compound  space group  system  method  result
PtWGe  Pnma, #62  -  AM05  average DOS within approximately ±0.4 eV of the Fermi level 0.638 states/eV per atom
Al2Ag2SeS3  C2/m, #12  -  r²SCAN  average electron effective mass 0.54 m₀
Pt7Co6Fe  C2/m, #12  biaxially strained by +3% in the (001) plane  EAM (force field)  mean atomic volume 13 Å^3/atom
Mg2WN3  C2/c  -  r²SCAN  length of lattice vector a 9.529 Å; b lattice parameter 6.152 Å; lattice parameter c 5.433 Å; crystallographic density Dx 6.441 g/cm^3; average nearest-neighbor distance 1.984 Å; β angle of the conventional unit cell 117.3 degrees
GaMnCu2  Fm-3m, #225  -  GGA-PBEsol  C12 141.6 GPa; C44 103.3 GPa; largest local magnetic moment (spin contribution) 3.319 Bohr magnetons; νH 0.381
YZrTiNi9  R3m  +2% biaxial strain in the (0001) plane  vdW-DF2  average DOS within approximately ±0.4 eV of the Fermi level 1.118 states/eV per atom
rhombohedral Al4C3  -  [0001]–[11-20] shear strain: +3.38%  GGA-PBEsol  average electron effective mass 0.36 m₀
CdPd2  C2/m, #12  -  r²SCAN  mean atomic volume 16 Å^3/atom
TaRbP2O8  C2/m, #12  uniaxial strain ε = +1.5% along [001]  DD-RSH-CAM  computed smallest direct gap 7.440 eV
cinnabar CdTe  P3_121, #152  [11-20]–[1-100] shear strain: +1.5%  SevenNet-0+D3(BJ) (machine-learned potential)  strain-induced change in total energy 0.264 meV per atom; shear stress 0.184 GPa
FeC4O4  Ibam, #72  -  r2SCAN+rVV10  mean atomic volume 14 Å^3/atom
Al2Mo2Ti  P4/mbm, #127  (110)-plane biaxial strain: -3.6%, cell clamped out of plane  GGA-PBEsol  computed band gap 0.0 eV
Cu2BaO3  Cmmm, #65  biaxially strained by +1% in the (001) plane  GAM  average DOS within approximately ±0.2 eV of the Fermi level 0.328 states/eV per atom
RhAuBaP2  I-4m2, #119  -  r²SCAN  ΔEf -0.7 eV/atom
MgPd3Cu2  P-3m1  +4.5% biaxial strain in the (10-10) plane  EAM (force field)  average in-plane stress (tensile positive) 3.377 GPa
Cu2MnSc8  C2/m, #12  -  MACE-MPA-0 (machine-learned potential)  mean atomic volume 20 Å^3/atom